Computed values

the study of a defect in DD-RSH-CAM (with r2SCAN+rVV10's lattice and size correction) run on rhombohedral Ga7Te10 [R32, no. 155], point defect Mg_i finished: depth of the defect donor level below the conduction band edge (DD-RSH-CAM functional) = 0.93 eV, deepest defect level from the nearest band edge (DD-RSH-CAM) = 0.82 eV
the study of a defect in DD-RSH-CAM (with r2SCAN+rVV10's lattice and size correction) run on orthorhombic SrCsCl3 [Pnma, no. 62], point defect Cl_i finished: depth of the defect donor level below the conduction band edge (DD-RSH-CAM functional) = 5.92 eV, defect acceptor level above the VBM (DD-RSH-CAM) = 3.19 eV, deepest defect level from the nearest band edge (DD-RSH-CAM) = 3.19 eV
the study of a defect in DD-RSH-CAM (with r2SCAN+rVV10's lattice and size correction) run on monoclinic SiS2 [P2_1/c, no. 14], point defect Se_Si finished: depth of the defect donor level below the conduction band edge (DD-RSH-CAM functional) = 3.54 eV, defect acceptor level above the VBM (DD-RSH-CAM) = 3.28 eV, deepest defect level from the nearest band edge (DD-RSH-CAM) = 1.73 eV
the study of a defect in DD-RSH-CAM (with r2SCAN's lattice and size correction) run on AlGeO3 [P-31m], Mg on Al's site finished: depth of the defect donor level below the conduction band edge (DD-RSH-CAM functional) = 6.41 eV, defect acceptor level above the VBM (DD-RSH-CAM) = 1.26 eV, deepest defect level from the nearest band edge (DD-RSH-CAM) = 1.26 eV
the study of a defect in DD-RSH-CAM (with r2SCAN+rVV10's lattice and size correction) run on Tl2TeO3 [P21/c], interstitial F finished: depth of the defect donor level below the conduction band edge (DD-RSH-CAM functional) = 2.13 eV, defect acceptor level above the VBM (DD-RSH-CAM) = 1.50 eV, deepest defect level from the nearest band edge (DD-RSH-CAM) = 1.50 eV
the study of a defect in DD-RSH-CAM (with r2SCAN+rVV10's lattice and size correction) run on monoclinic Ga2GeI8 [C2/m, no. 12], point defect Ca_i finished: depth of the defect donor level below the conduction band edge (DD-RSH-CAM functional) = 1.36 eV, deepest defect level from the nearest band edge (DD-RSH-CAM) = 1.36 eV
the study of a defect in DD-RSH-CAM (with r2SCAN's lattice and size correction) run on zinc-blende GaAs [F-43m], Ga vacancy finished: depth of the defect donor level below the conduction band edge (DD-RSH-CAM functional) = 0.93 eV, defect acceptor level above the VBM (DD-RSH-CAM) = 0.60 eV, deepest defect level from the nearest band edge (DD-RSH-CAM) = 0.67 eV
the study of a defect in DD-RSH-CAM (with r2SCAN's lattice and size correction) run on rhombohedral Nb3TaLi4O12 [R3, no. 146], vanadium-for-tantalum substitution finished: depth of the defect donor level below the conduction band edge (DD-RSH-CAM functional) = 4.11 eV
the study of a defect in DD-RSH-CAM (with r2SCAN+rVV10's lattice and size correction) run on Cd3ZnSe4 [P-43m], interstitial Hg finished: depth of the defect donor level below the conduction band edge (DD-RSH-CAM functional) = 0.73 eV, deepest defect level from the nearest band edge (DD-RSH-CAM) = 0.79 eV
the study of a defect in DD-RSH-CAM (with r2SCAN+rVV10's lattice and size correction) run on Hg2CdS3 [Cc], interstitial Se finished: depth of the defect donor level below the conduction band edge (DD-RSH-CAM functional) = 0.14 eV, deepest defect level from the nearest band edge (DD-RSH-CAM) = 0.51 eV
the study of a defect in DD-RSH-CAM (with r2SCAN+rVV10's lattice and size correction) run on monoclinic InSeS [P2_1/c, no. 14], point defect Na_i finished: depth of the defect donor level below the conduction band edge (DD-RSH-CAM functional) = 1.10 eV, defect acceptor level above the VBM (DD-RSH-CAM) = 1.38 eV, deepest defect level from the nearest band edge (DD-RSH-CAM) = 1.10 eV
a hydrogen-like model (on r2SCAN+rVV10's band mass) run on monoclinic Dy5CsS8 [C2/m, no. 12], point defect Cs_i (remark: a hydrogen-like estimate; 4f levels left out) finished: depth of the defect donor level below the conduction band edge (DD-RSH-CAM functional) = 0.04 eV, deepest defect level from the nearest band edge (DD-RSH-CAM) = 0.04 eV
the study of a defect in DD-RSH-CAM (with r2SCAN's lattice and size correction) run on cubic ordered GaAs0.875P0.125 [F-43m, no. 216], point defect P_i finished: depth of the defect donor level below the conduction band edge (DD-RSH-CAM functional) = 1.27 eV, defect acceptor level above the VBM (DD-RSH-CAM) = 0.81 eV, deepest defect level from the nearest band edge (DD-RSH-CAM) = 0.81 eV
the study of a defect in DD-RSH-CAM (with r2SCAN's lattice and size correction) run on rhombohedral SnBaF6 [R-3, no. 148], point defect K_Ba finished: depth of the defect donor level below the conduction band edge (DD-RSH-CAM functional) = 8.97 eV, defect acceptor level above the VBM (DD-RSH-CAM) = 3.69 eV, deepest defect level from the nearest band edge (DD-RSH-CAM) = 3.69 eV
a hydrogen-like model (on r2SCAN+rVV10's band mass) run on β-SnS [Cmcm, no. 63], point defect Ge_i (remark: a hydrogen-like estimate) finished: depth of the defect donor level below the conduction band edge (DD-RSH-CAM functional) = 0.00 eV, deepest defect level from the nearest band edge (DD-RSH-CAM) = 0.00 eV
the study of a defect in DD-RSH-CAM (with r2SCAN+rVV10's lattice and size correction) run on monoclinic Zn2HgTe3 [Cc, no. 9], point defect Cl_i finished: depth of the defect donor level below the conduction band edge (DD-RSH-CAM functional) = 1.06 eV, defect acceptor level above the VBM (DD-RSH-CAM) = 0.74 eV, deepest defect level from the nearest band edge (DD-RSH-CAM) = 0.74 eV
the study of a defect in DD-RSH-CAM (with r2SCAN+rVV10's lattice and size correction) run on monoclinic AcCN2Cl [P2_1/m, no. 11], point defect B_C finished: depth of the defect donor level below the conduction band edge (DD-RSH-CAM functional) = 4.46 eV, defect acceptor level above the VBM (DD-RSH-CAM) = 1.92 eV, deepest defect level from the nearest band edge (DD-RSH-CAM) = 1.92 eV
a hydrogen-like model (on r2SCAN+rVV10's band mass) run on monoclinic SnCdAg2Te3S [Cm, no. 8], point defect Ag_i (remark: a hydrogen-like estimate) finished: depth of the defect donor level below the conduction band edge (DD-RSH-CAM functional) = 0.01 eV, deepest defect level from the nearest band edge (DD-RSH-CAM) = 0.01 eV
the study of a defect in DD-RSH-CAM (with r2SCAN's lattice and size correction) run on hexagonal Ti3Zn2O8 [P6_3mc, no. 186], point defect In_Ti finished: depth of the defect donor level below the conduction band edge (DD-RSH-CAM functional) = 4.25 eV, defect acceptor level above the VBM (DD-RSH-CAM) = 1.77 eV, deepest defect level from the nearest band edge (DD-RSH-CAM) = 1.77 eV
the study of a defect in DD-RSH-CAM (with r2SCAN+rVV10's lattice and size correction) run on alpha-Mo2HfO8, point defect Mn_Hf finished: depth of the defect donor level below the conduction band edge (DD-RSH-CAM functional) = 4.49 eV, defect acceptor level above the VBM (DD-RSH-CAM) = 2.36 eV
the study of a defect in DD-RSH-CAM (with r2SCAN+rVV10's lattice and size correction) run on BiIn2Se4I [Pnma], interstitial S finished: depth of the defect donor level below the conduction band edge (DD-RSH-CAM functional) = 1.66 eV, defect acceptor level above the VBM (DD-RSH-CAM) = 2.00 eV, deepest defect level from the nearest band edge (DD-RSH-CAM) = 0.80 eV
a hydrogen-like model (on r2SCAN's band mass) run on tetragonal InS [I4/mmm, no. 139], point defect In_i (remark: a hydrogen-like estimate) finished: depth of the defect donor level below the conduction band edge (DD-RSH-CAM functional) = 0.00 eV, deepest defect level from the nearest band edge (DD-RSH-CAM) = 0.01 eV
a hydrogen-like model (on r2SCAN's band mass) run on alpha-ZnP2 [P43212], interstitial Ga (remark: a hydrogen-like estimate) finished: depth of the defect donor level below the conduction band edge (DD-RSH-CAM functional) = 0.16 eV, deepest defect level from the nearest band edge (DD-RSH-CAM) = 0.16 eV
the study of a defect in DD-RSH-CAM (with r2SCAN's lattice and size correction) run on delafossite CuAlO2 [R-3m], interstitial Ag finished: depth of the defect donor level below the conduction band edge (DD-RSH-CAM functional) = 0.82 eV, defect acceptor level above the VBM (DD-RSH-CAM) = 3.82 eV, deepest defect level from the nearest band edge (DD-RSH-CAM) = 0.82 eV
the study of a defect in DD-RSH-CAM (with r2SCAN's lattice and size correction) run on C [Fd-3m], Mn on C's site finished: depth of the defect donor level below the conduction band edge (DD-RSH-CAM functional) = 3.78 eV, defect acceptor level above the VBM (DD-RSH-CAM) = 3.49 eV
the study of a defect in DD-RSH-CAM (with r2SCAN's lattice and size correction) run on trigonal ordered Ge0.5Si0.5O2 [P3_121, no. 152], point defect Al_Ge finished: depth of the defect donor level below the conduction band edge (DD-RSH-CAM functional) = 7.54 eV, defect acceptor level above the VBM (DD-RSH-CAM) = 3.54 eV, deepest defect level from the nearest band edge (DD-RSH-CAM) = 3.54 eV
the study of a defect in DD-RSH-CAM (with r2SCAN's lattice and size correction) run on tetragonal AgBaSF [P4/nmm, no. 129], point defect S_i finished: depth of the defect donor level below the conduction band edge (DD-RSH-CAM functional) = 2.95 eV, defect acceptor level above the VBM (DD-RSH-CAM) = 2.88 eV, deepest defect level from the nearest band edge (DD-RSH-CAM) = 0.45 eV
the study of a defect in DD-RSH-CAM (on r2SCAN+rVV10's structures) run on uzonite (As4S5), point defect S_i finished: depth of the defect donor level below the conduction band edge (DD-RSH-CAM functional) = 2.40 eV, defect acceptor level above the VBM (DD-RSH-CAM) = 2.75 eV, deepest defect level from the nearest band edge (DD-RSH-CAM) = 0.55 eV
the study of a defect in DD-RSH-CAM (with r2SCAN's lattice and size correction) run on Y3ScO6 [R-3], O vacancy finished: depth of the defect donor level below the conduction band edge (DD-RSH-CAM functional) = 2.30 eV, defect acceptor level above the VBM (DD-RSH-CAM) = 6.87 eV, deepest defect level from the nearest band edge (DD-RSH-CAM) = 3.39 eV
the study of a defect in DD-RSH-CAM (with r2SCAN's lattice and size correction) run on trigonal MgCa2O3 [P-3m1, no. 164], point defect Na_Mg finished: depth of the defect donor level below the conduction band edge (DD-RSH-CAM functional) = 6.56 eV, defect acceptor level above the VBM (DD-RSH-CAM) = 1.68 eV, deepest defect level from the nearest band edge (DD-RSH-CAM) = 1.68 eV
the study of a defect in DD-RSH-CAM (with r2SCAN's lattice and size correction) run on rhombohedral MoSr3O6 [R-3, no. 148], point defect Ta_Mo finished: depth of the defect donor level below the conduction band edge (DD-RSH-CAM functional) = 3.48 eV, defect acceptor level above the VBM (DD-RSH-CAM) = 2.23 eV, deepest defect level from the nearest band edge (DD-RSH-CAM) = 2.23 eV
the study of a defect in DD-RSH-CAM (with r2SCAN+rVV10's lattice and size correction) run on T2-MgAl2C2 [P-3m1], B on C's site finished: depth of the defect donor level below the conduction band edge (DD-RSH-CAM functional) = 2.40 eV, defect acceptor level above the VBM (DD-RSH-CAM) = 0.58 eV, deepest defect level from the nearest band edge (DD-RSH-CAM) = 0.58 eV